First-principles data

A neutral O vacancy in Zr3Al2O [P4132] (O-rich) was studied in r2SCAN, where its formation energy without structural relaxation equals 6.39 eV and its variation of the total magnetic moment equals 0.0 μ_B.
Neutral V$_{\mathrm{O}}$ in K$_{2}$Mn$_{2}$C$_{12}$O$_{12}$·2H$_{2}$O [P2$_{1}$/c, No. 14] (Wyckoff 4e, x = 0.39, y = 0.17, z = 0.56, oxygen-rich growth conditions) was studied in r2SCAN+rVV10, where its formation energy without structural relaxation equals 6.50 eV and its variation of the total magnetic moment equals 0.0 μ_B.
Within r2SCAN, neutral V$_{\mathrm{Pd}}$ in Cd1 Eu1 Pd1 [Pnma, No. 62] (palladium-rich environment) is found to have a formation energy without structural relaxation of 1.56 eV and a variation of the total magnetic moment of 0.3 μ_B.
Within r2SCAN, neutral V$_{\mathrm{Bi}}$ in Ag2 Bi1 Na4 P1 [Amm2, No. 38] (bismuth-rich environment) is found to have a formation energy without structural relaxation of 2.71 eV.
Within r2SCAN, neutral V$_{\mathrm{La}}$ in La1 Pd1 [Cmcm, No. 63] (lanthanum-rich environment) is found to have a formation energy without structural relaxation of 3.05 eV and a variation of the total magnetic moment of 0.0 μ_B.
Neutral V$_{\mathrm{Zn}}$ in ordered ZnTe$_{0.5}$Se$_{0.5}$ [Cm, No. 8] (2a site (0.24, 0, 0.75), Zn-rich conditions) was studied in r2SCAN+rVV10, where its formation energy without structural relaxation equals 3.00 eV and its variation of the total magnetic moment equals 0.0 μ_B.
Within r2SCAN, neutral V$_{\mathrm{Ni}}$ in Ga4 Ni1 Y1 [Cmcm, No. 63] (nickel-rich environment) is found to have a formation energy without structural relaxation of 1.58 eV and a variation of the total magnetic moment of 0.0 μ_B.
Within r2SCAN+rVV10, neutral V$_{\mathrm{Te}}$ in S1 Tc3 Te4 Th8 [R$\bar{3}$m, No. 166] (Wyckoff 9e, x = 0.5, y = 0, z = 0, tellurium-rich growth conditions) is found to have a formation energy without structural relaxation of 3.74 eV and a variation of the total magnetic moment of 0.0 μ_B.